First-principles data

r2SCAN+rVV10 predicts that the reaction BuNH2 → C4H11N* (in which the surface's N-Si bond parts; BuNH2 = butylamine) on amorphous Si3N4 with 4.3×10¹⁴ cm⁻² NH2 and 4.3×10¹⁴ cm⁻² NH (1.16 nm² cell) (remark: one patch of a glass that a learned potential made; the slab has a lower form) has a dTS(N–Si) of the bond formed in the reaction of 2.24 Å, a dTS(N–Si) of the bond cleaved in the reaction of 2.35 Å, a lower limit on the imaginary-mode wavenumber at the TS of 167 cm⁻¹ and a ΔZPE‡ relative to the separated reactants of 0.07 eV.
r2SCAN+rVV10 gives the reaction NH3(g) → NH2* + H* (dissociative adsorption) at the two atoms of one dimer (bare Si and bare Si) on 2×1-reconstructed Si(001) with all other surface sites terminated by Cl (2.36 nm² cell) a TS bond length of the new N-Si bond of 1.82 Å, a TS bond length of the new H-Si bond of 1.81 Å, a TS bond length of the scissile N-H bond of 1.45 Å and a lower limit on νi of the TS imaginary mode of 1394 cm⁻¹.